orthorhombic lanthanum zinc oxide La₂ZnO₄(110) surface [Pnma] | r2SCAN meta-GGA | E_surf 0.80 J m⁻²
AlSb(110)/Ca₃SnO(110) junction | r2SCAN+rVV10 with HSE06 band edges | valence band step from Ca₃SnO to AlSb -0.677 eV | conduction band step from Ca₃SnO to AlSb 0.637 eV
NbIr₃(110) on a monoclinic Al₂O₃(100) substrate | r2SCAN+rVV10 (remark: this method failed a lab check: work of separation) | W_sep 1.45 J m⁻²
SrGeO₃(11-1) on a BaTe₂(101) substrate | r2SCAN+rVV10 | W_sep 1.03 J m⁻² | closest atomic contact across the interface 2.59 angstrom | interface dipole potential step ΔV -0.00441 eV
Y on GaSb(001) | r2SCAN meta-GGA | energy per unit interface area -2.64 J m⁻²
MoN(11-20) on a BiNbO₄(010) substrate | r2SCAN+rVV10 (remark: this method failed a lab check: work of separation) | W_sep 1.58 J m⁻²
Cr(100) on a PbClF(001) substrate | r2SCAN+rVV10 (remark: this method failed a lab check: work of separation) | W_sep 0.800 J m⁻²
Pm-3m HoTl(110) on R32 Ni3S2(10-11) | r2SCAN+rVV10 | W_sep 2.16 J m⁻² | closest atomic contact across the interface 2.58 angstrom | interfacial contact potential -0.830 eV
amorphous Al₂O₃–IrMg interface | r2SCAN meta-GGA (remark: a learned potential made the glass) | Φm of the separated electrode 3.27 eV | work of separation W_sep without relaxation 2.12 J m⁻²
Ru₄Si₃(010) on a V₂AlC(0001) substrate | r2SCAN+rVV10 | W_sep 5.23 J m⁻² | closest atomic contact across the interface 2.37 angstrom | interfacial contact potential -0.0434 eV
monolayer α-In2Se3 (tetrahedral In down) on Ta2Se | r2SCAN+rVV10 | ideal work of separation (unrelaxed) 0.330 J m⁻² | sheet-to-surface distance 3.15 angstrom | contact work function 3.77 eV | vacuum level change (sheet-covered minus bare surface) 1.69 eV
amorphous Al₂O₃–In₃Ca interface | r2SCAN meta-GGA (remark: a learned potential made the glass; this method failed a lab check: effective work function on HfO₂) | EWF 3.45 eV
GaAs/AlGaAs (Al fraction 0.25) on GaAs(001) | HSE06+SOC | conduction band step from GaAs to Al₀.₂₅Ga₀.₇₅As 0.174 eV | valence band step from Al₀.₂₅Ga₀.₇₅As to GaAs 0.146 eV | computed band gap Eg of GaAs 1.30 eV | computed band gap Eg of Al₀.₂₅Ga₀.₇₅As 1.62 eV; vs measured: the interface of GaAs with Al0.25Ga0.75As: conduction band offset 0.2 eV (in size, approximate composition), valence band offset 0.1 eV (in size, approximate composition)
film of TbHg(111) on Se(10-10) | r2SCAN+rVV10 with HSE06 band edges (remark: this method failed a lab check: a barrier's change between two metals on one substrate; 4f levels left out) | electron injection barrier 0.454 eV | hole injection barrier 1.12 eV
GaSb(110)/Sr₂NBr(10-14) junction | r2SCAN+rVV10 with HSE06 band edges | valence band step from Sr₂NBr to GaSb 0.877 eV | conduction band step from Sr₂NBr to GaSb -1.39 eV
amorphous Sc0.7Er0.3O1.5 on 4H-SiC | dielectric-dependent PBE0 (remark: a learned potential made the glass; 4f levels left out) | computed gate dielectric bandgap 5.86 eV